Simulation summary

Task: estimate the optPBE-vdW result for In₂Ni₉La (100) (space group #127) (8.2 Å thick film).
Answer: N(E) within ~0.2 eV of EF 1.223 states/eV per atom, spin polarization near EF -46.50 % and maximum local spin moment 0.359 Bohr magnetons

Q: What does optB88-vdW give for Sn₄Au₅ (001) (space group #87) (8.1 Å thick film) (remark: doubtful)?
A: The N(E) within ~0.2 eV of EF is 0.411 states/eV per atom.

Task: estimate the optB88-vdW result for the (100) surface of FeCu8 (space group I4/mmm) (7.6 Å film) (remark: not the ground state).
Answer: N(E) within ~0.2 eV of EF 0.733 states/eV per atom and maximum local spin moment 2.701 Bohr magnetons

Q: What does vdW-DF-C09 give for the (11-20) surface of Ca4La (space group R-3m) (3.8 Å film)?
A: The N(E) within ~0.2 eV of EF is 1.562 states/eV per atom.

Q: What does SOGGA give for VZr₂Si₂ (100) (space group #127) (13.3 Å thick film)?
A: The N(E) within ~0.2 eV of EF is 0.745 states/eV per atom, the spin polarization near EF is -9.21 % and the maximum local spin moment is 1.662 Bohr magnetons.

Q: What does HSEsol give for Pd₁₂W (001) (space group #204) (3.7 Å thick film)?
A: The N(E) within ~0.2 eV of EF is 0.381 states/eV per atom.

Q: What does r2SCAN+SOC give for ZnHf₂ (space group #139)?
A: The N(E) within ~0.2 eV of EF is 0.656 states/eV per atom and the mean Fermi velocity ⟨vF⟩ is 4.124 10⁵ m/s.

Q: What does LDA give for AlTa₄Si (100) (space group #97) (9.3 Å thick film)?
A: The N(E) within ~0.2 eV of EF is 0.835 states/eV per atom.

Q: What does HSE06 give for the (10-10) surface of TaMo7 (space group R-3m) (6.4 Å film)?
A: The N(E) within ~0.2 eV of EF is 0.645 states/eV per atom.

Q: What does rVV10 give for rhombohedral Ni₃Se₂ (space group #155)?
A: The N(E) within ~0.2 eV of EF is 0.427 states/eV per atom.

Task: estimate the r2SCAN result for the (10-10) surface of RhTeS2 (space group R-3m) (10.2 Å film).
Answer: N(E) within ~0.2 eV of EF 0.313 states/eV per atom

Q: What does PBEsol give for Sc₄CP₂ (010) (space group #55) (10.3 Å thick film)?
A: The N(E) within ~0.2 eV of EF is 0.879 states/eV per atom.